crystal; symmetry; case; method; volume [Å³ per atom]
Cr8 Hf1 Ti2 Zr1; P3m1; -; PBE; 14.2
Hf1 Nb1 O6 Pb2; I4mm; under an applied pressure of 5 GPa; PBEsol; 13.3
B2 Hf1 Ti1; Pmc2₁; ε_[100] = -2%, uniaxial; PET-MAD-S 1.6 (machine-learned potential); 11.6
Ga4 Li12 O11 S1; Amm2; -; PBEsol; 10.7